Computed values

r2SCAN ΔSCF gives cubic Sc2O3 (Ia-3) (atom: Sc with 6 O at 2.08 to 2.16 Å) (remark: such values missed their lab check) a Sc 2p BE shift referenced to the mean over Sc sites in the pristine host of -0.02 eV.